Within r2SCAN meta-GGA, TbFe2C2 (I4/mmm) (remark: 4f moments left out) is found to have a net magnetization of 0.00 μ_B/atom.
Within r2SCAN meta-GGA, UCuLi3O5 (Cm) is found to have a net magnetization of 0.00 μ_B/atom.
Within HSE06 hybrid DFT, SrH2 (I4/mmm) is found to have a net magnetization of 0.00 μ_B/atom.
Within r2SCAN+U, MnLi2F5 (C2/c) is found to have a net magnetization of 0.00 μ_B/atom.
Within r2SCAN meta-GGA, SnIF (P3m1) is found to have a net magnetization of 0.00 μ_B/atom.
hexagonal OsB was studied in GGA-PBEsol, where its net magnetization equals 0.00 μ_B/atom.
KPdH2 (Cmcm) was studied in r2SCAN meta-GGA, where its net magnetization equals 0.00 μ_B/atom.
Within r2SCAN+rVV10, In3Sb2Te3 (R-3m) is found to have a net magnetization of 0.00 μ_B/atom.
TaSc2Li5O8 (C2) was studied in r2SCAN meta-GGA, where its net magnetization equals 0.00 μ_B/atom.
Within r2SCAN+rVV10, CdBaGe (P-6m2) is found to have a net magnetization of 0.00 μ_B/atom.
Within r2SCAN meta-GGA, Cu3TiTe2S2 (Cmm2) is found to have a net magnetization of 0.00 μ_B/atom.
Within r2SCAN meta-GGA, BeMoB (P-6m2) is found to have a net magnetization of 0.00 μ_B/atom.
Cs3SbO3 (P2_13) was studied in r2SCAN meta-GGA, where its net magnetization equals 0.00 μ_B/atom.
PtMgTe (F-43m) was studied in r2SCAN meta-GGA, where its net magnetization equals 0.00 μ_B/atom.
SrGe3 (P6_3/mmc) was studied in r2SCAN meta-GGA, where its net magnetization equals 0.00 μ_B/atom.
Within r2SCAN+rVV10, RuPdAs2S2 (P2_1) is found to have a net magnetization of 0.00 μ_B/atom.
MgLaNaH6 (P3) was studied in r2SCAN+rVV10, where its net magnetization equals 0.00 μ_B/atom.
Cs2PtI6 (Fm-3m) was studied in r2SCAN meta-GGA, where its net magnetization equals 0.00 μ_B/atom.
SnAlF5 (Immm) was studied in r2SCAN meta-GGA, where its net magnetization equals 0.00 μ_B/atom.
Within r2SCAN meta-GGA, Mo3Zr (Pm-3n) is found to have a net magnetization of 0.00 μ_B/atom.
Within GGA-PBEsol, Ga3ZnPt12 (Im-3m) is found to have a net magnetization of 0.00 μ_B/atom.
Cs2MoO4 (Fd-3m) was studied in r2SCAN meta-GGA, where its net magnetization equals 0.00 μ_B/atom.
Within vdW-DF-cx, demicheleite-(Br) (BiSBr) (Pnma) is found to have a net magnetization of 0.00 μ_B/atom.
Ti2CH (R-3m) was studied in GGA-PBE, where its net magnetization equals 0.00 μ_B/atom.